{"compound": "B-niobia", "space_group": "C2/c", "system": "substitutional Sc on the Nb site (Sc_Nb)", "method": "HSE06", "displacement of the Sc atom from the lattice site (charge 0) [Å]": 0.13}